| Formula | Space group | System | Method | Remark | Result | experiment |
|---|---|---|---|---|---|---|
| beta-Si3N4 | P6_3/m | V_N-Ti_Si, charge -2, spin 1/2, on the N site with 3 Si at a mean 1.74 Å, about Cs symmetry | DD-PBE0 on HSE06 geometries | - | integrated spin density summed over all N sites 0.08 electrons; integrated spin density summed over all Si sites 0.09 electrons; integrated spin density summed over all Ti sites 0.83 electrons | - |
| low-density a-InGaZnO4 model with ρ = 5.53 g·cm⁻³ | - | Zn atom (neighbours O at 1.94, 2.00 and 2.03 Å; nearest metal Zn at 2.74 Å; 2.17 Å from the defect) at an O vacancy holding one H (charge 0; as H on metal; the missing O was bonded to 3 In and 1 Zn; nearest metals In at 1.8 Å, Zn at 2.2 Å, In at 2.5 Å, In at 2.7 Å and In at 2.8 Å) | LAK on r²SCAN geometries | a learned potential made the glass; it may ionize in a larger cell; this form is never the stable one in HSE06 | site-projected s spin magnetisation (PAW sphere) 0.057 electrons; l = 1 projected spin population in the atom's PAW augmentation sphere 0.056 electrons; d spin density integrated over the atom's PAW sphere 0.012 electrons | - |
| Ga1 N1 | - | H_i-V_Ga, charge 0, spin 1, about Cs symmetry, nucleus: H with 1 N at 1.03 Å, part of the defect, 2.73 Å from the atom with the most spin | DD-PBE0 on HSE06 geometries | - | isotropic hyperfine constant a of the ¹H nucleus 0.54 MHz; axial component b of the ¹H hyperfine tensor (with A∥ = a + 2b) -1.41 MHz; integrated spin magnetization in the atom's Voronoi volume 0.009 electrons | - |
| a-InGaO (In:Ga = 1:2) | - | In atom (bonded to 6 O; 3.86 Å from the defect) at an O vacancy (charge +2; the missing O was bonded to 1 In and 2 Ga; nearest metals Ga at 2.1 Å, In at 2.1 Å, Ga at 2.2 Å, Ga at 2.6 Å and Ga at 3.4 Å) | LAK on r²SCAN geometries | such values missed their lab check, which had only other elements; a learned potential made the glass; includes a lasting rearrangement of the glass | indium-115 quadrupolar coupling C_Q 105 MHz | - |
| amorphous InGaZnO_x (In/Ga/Zn molar ratio 5/1/6) | - | O atom (of a hydroxyl; neighbours Zn at 2.09 Å (which has 4 O), In at 2.32 Å (6 O), In at 2.39 Å (5 O); H at 0.968 Å; 0.97 Å from the defect) at interstitial H (charge +1; as a hydroxyl; nearest metals Zn at 2.6 Å, In at 2.7 Å, In at 2.7 Å, In at 2.9 Å and Zn at 2.9 Å) | LAK on r²SCAN geometries | such values missed their lab check; a learned potential made the glass | oxygen-17 quadrupolar coupling C_Q -7.18 MHz; asymmetry parameter of the nuclear quadrupole interaction 0.36 | - |
| an isolated pair of neutral N and Pd atoms | - | lowest electronic state found, positive if the Pd end is positive | scalar-relativistic r²SCAN | - | electric dipole moment μ(r = 1.6 Å) 2.43 D | - |
| a-SiO2 with 4.1 surface OH sites per nm² | - | band of the Si-I stretch of I bonded to Si (mixed with the skeletal bend at SiH2 bonded to I and O; one mode per cell) at the reacting site after the step O-H* + SiH2I2 → O-SiH2I* + HI, 1.5 nm² cell | rev-vdW-DF2 | such values missed their lab check in r2SCAN+rVV10; one small patch, and a learned potential made the glass; the product may have lower forms; less sure, as it couples to atoms that were held | vibrational frequency in the harmonic approximation 345 cm^-1 | - |
| Σ3 (55-1)/(117)[1-10] asymmetric tilt grain boundary in fluorite CoSi2 | - | - | PBEsol | not checked against measurements; may include another fault beside the boundary; a lower structure may exist; may depend on the cell's size | grain boundary energy 1.111 J/m^2 | - |
| gaseous PdF4⁺ | - | doublet, in loosely held pieces, cation of: palladium tetrafluoride | r²SCAN-D4//ωB97X-D3(BJ) | a ground state's spin is unsure | E_el(quartet) − E_el(doublet) -1.64 eV | - |
| reaction O2* → 2 O* on Ru(0001) precovered with 2.0 tmm per nm² | - | 1.02 nm² cell, tmm: trimethylenemethane | harmonic transition-state theory on RPBE//rev-vdW-DF2 | an adsorbed state may be short-lived; it may split as it lands; no saddle, as the path falls straight to the products | log10 of the forward rate coefficient in s⁻¹ at 200 °C 12.9; log10 of the forward rate coefficient in s⁻¹ at 300 °C 12.8; log10 of the forward rate coefficient in s⁻¹ at 400 °C 12.8 | - |
| the gas-phase dissociative electron attachment e⁻ + SnCl2(NH3) → SnCl(NH3)⁻ (as loosely held pieces) + Cl | - | - | PBE0-D3(BJ)//ωB97X-D3(BJ) | not checked against measurements | thermochemical threshold E_th(0 K) 3.20 eV | - |
| tetragonal Ga1 Hf2 | I4/mcm | r2SCAN structure | HSE06 + Boltzmann transport with a constant mean free path | not checked against measurements | [ρ(B) − ρ(0)]/ρ(0) (orbital, B ⊥ J, mean of three axes, Bλ = 100 T nm) 1.7 %; [ρ(B) − ρ(0)]/ρ(0) (orbital, B ⊥ J, mean of three axes, Bλ = 1000 T nm) 36 %; orbital LMR at B × MFP = 100 T nm (mean of three axes) 0.94 %; orbital LMR at B × MFP = 1000 T nm (mean of three axes) 18 % | - |
| LaLuO3 in its perovskite form | - | (001) film at +2% biaxial strain, space group P21/m, pseudocubic axes a ≤ b | PBEsol on r²SCAN+rVV10 geometries | not checked against measurements | ⟨Z*_aa⟩ of La 4.30 e; average Born effective charge of La along the b axis 3.77 e; mean Z*_cc(La) 4.27 e; ⟨Z*_aa⟩ of Lu 3.79 e; average Born effective charge of Lu along the b axis 3.79 e; mean Z*_cc(Lu) 3.86 e | - |
| surface reaction SiF* + H* → HF* + Si* on the Ni/Si-terminated NiSi(111) surface | - | - | rev-vdW-DF2 | not checked against measurements | ΔE_r (each adsorbed species calculated separately) 1.73 eV | - |
| reaction Ir(C2H4)2(g) → Ir(C2H4)(g) + C2H4(g) | - | - | r²SCAN-D4//ωB97X-D3(BJ) | not checked against measurements | bond dissociation energy (BDE) at 0 K 2.46 eV | - |
| aqueous-phase reaction between HCl and Zr(OH)3(OZrF3) forming ZrF3Cl and Zr(OH)4 | - | undissociated molecules at 1 mol/L in pure water, no explicit solvent | DLPNO-CCSD(T)/CBS//B3LYP-D4 plus ωB97M-V/SMD solvation | checked against only a few measurements | Δ_rG(25 °C) -0.1 kJ/mol | - |
| gas-phase reaction AsEt → As + Et | - | - | r²SCAN-D4//PBE0-D3(BJ) | - | BDE at 298 K 213.0 kJ/mol | - |
| bare W(100) surface | - | one impact of a neutral 15 eV He atom, incident along the normal, on a line that passes 0.70 Å from W at the top and 1.57 Å from W 1.5 Å below the top, slab at 0 K, depths below the host's highest atom, negative above it | r²SCAN molecular dynamics | one trajectory, not a mean | projectile KE after 16.6 fs 12.50 eV; projectile KE after 24.4 fs 13.50 eV; projectile KE after 32 fs 13.90 eV; projectile KE after 42 fs 14.28 eV; projectile KE after 49.4 fs 14.37 eV | - |
| rutile (110) TiO2/HfO2 SL | - | 3 and 1 cation planes in turn, stress-free, space group Pm, the ideal rutile cell's axes a ≤ b, single domain at 0 K and fixed strain | LDA | the same calculation in r2SCAN+rVV10 missed its lab check; the rutile cell can't hold a distortion that may lower it; the cell is polar, so this may be a frozen ferroelectric's response; its symmetry isn't settled; undoped rutile TiO2 comes out much too soft | smallest principal value of the zero-frequency dielectric tensor 33.0; second-largest eigenvalue of the total (electronic + ionic) dielectric tensor 98.6; maximum static dielectric eigenvalue ε_max 308 | - |
| the gas-phase ion-pair formation e⁻ + Zr(O)H2 → ZrH2⁺ + O⁻ + e⁻ | - | - | CCSD(T)//ωB97X-D3(BJ) | not checked against measurements; some of this molecule's thresholds have a large triples correction | thermochemical threshold E_th(0 K) 13.67 eV | - |
| tetragonal Al3 Nb1 | I4/mmm | off-center substitutional F at the Al site, the 4d Al site, D022 structure | LAK + defect scattering theory | not checked against measurements; only the initial slope, as a whole at.% may add far less | direction-averaged residual resistivity per atomic percent in the dilute limit 289 μΩ cm per at.% | - |
| gas-phase dissociative electron attachment e⁻ + LaCp3 → LaCp2⁻ + Cp | - | - | B2GP-PLYP-D3(BJ)//ωB97X-D3(BJ) | not checked against measurements; a ground state's spin is unsure | thermochemical threshold E_th(0 K) 3.99 eV | - |
| monoclinic Mo8O23 | P2/c | - | RPBE//rev-vdW-DF2 | not checked against measurements | ΔE_f -1.83 eV per atom | formation enthalpy -5823.8 kJ/mol, or -1.9471 eV/atom (298 K) |
| aqueous [Ni(NH3)(OH)(H2O)4]⁺ | - | octahedral, triplet | ωB97M-V/SMD//B3LYP-D4 with 12 explicit outer waters | - | total IAO charge of the explicit outer hydration shell 0.04 e | - |